{"formula": "tetragonal CaPdRhGe₂", "sg": "I-4m2, no. 119", "xc": "optB88-vdW", "electronic DOS in a window of about ±0.4 eV centered on the Fermi energy [states/eV per atom]": 0.549}
{"formula": "rhombohedral Sc₈C₃Se₄O", "sg": "R-3m, no. 166", "case": "neutral V_Sc center (next to 2 C and 1 O), 32-atom cell", "xc": "GGA-PBEsol", "electronic DOS in a window of about ±0.4 eV centered on the Fermi energy [states/eV per atom]": 0.164}
{"formula": "tetragonal Sc₃In₂Al", "sg": "P4/mmm, no. 123", "case": "neutral Sc_In center, 24-atom cell", "xc": "LAK", "electronic DOS in a window of about ±0.4 eV centered on the Fermi energy [states/eV per atom]": 0.752}
{"formula": "tetragonal BaAuIn₂Ge", "sg": "I4mm, no. 107", "xc": "mBEEF", "electronic DOS in a window of about ±0.4 eV centered on the Fermi energy [states/eV per atom]": 0.345}
{"formula": "D03 Fe₃Ge", "case": "Pt_Ge center, 1 in 8", "xc": "r²SCAN", "electronic DOS in a window of about ±0.4 eV centered on the Fermi energy [states/eV per atom]": 0.762, "spin polarization ratio near the Fermi energy [%]": -51.44, "highest spin moment of any atom [μ_B]": 2.739}
{"formula": "monoclinic ZrSe₃", "sg": "P2₁/m, no. 11", "case": "Ti_Se center (site 3 of 3), 1 in 24", "xc": "rVV10", "electronic DOS in a window of about ±0.4 eV centered on the Fermi energy [states/eV per atom]": 0.279, "spin polarization ratio near the Fermi energy [%]": 14.75, "cell spin magnetic moment [μ_B]": 1.967, "highest spin moment of any atom [μ_B]": 0.962}
{"formula": "tetragonal MgSc₂InN", "sg": "P4/mmm, no. 123", "xc": "HSE12s", "electronic DOS in a window of about ±0.4 eV centered on the Fermi energy [states/eV per atom]": 0.128}
{"formula": "trigonal Nb₃WCN₃", "sg": "P3m1, no. 156", "xc": "DFT-LDA", "electronic DOS in a window of about ±0.4 eV centered on the Fermi energy [states/eV per atom]": 0.186}
{"formula": "trigonal Mo₇RuN₈", "sg": "P3m1, no. 156", "xc": "GGA-PBEsol", "electronic DOS in a window of about ±0.4 eV centered on the Fermi energy [states/eV per atom]": 0.392}
{"formula": "trigonal Pt₂Ge", "sg": "P31m, no. 157", "case": "W_Pt center (11-fold site), 1 in 18", "xc": "BEEF-vdW", "electronic DOS in a window of about ±0.4 eV centered on the Fermi energy [states/eV per atom]": 0.346}
{"formula": "trigonal ScZnIn", "sg": "P31m, no. 157", "case": "Mg_Zn center (next to 3 In and 6 Sc), 1 in 9", "xc": "optPBE-vdW", "electronic DOS in a window of about ±0.4 eV centered on the Fermi energy [states/eV per atom]": 0.664}
{"formula": "tetragonal Ir₃RhAl₄", "sg": "I4/mmm, no. 139", "case": "Ge_Al center, 1 in 16", "xc": "r²SCAN", "electronic DOS in a window of about ±0.4 eV centered on the Fermi energy [states/eV per atom]": 0.380}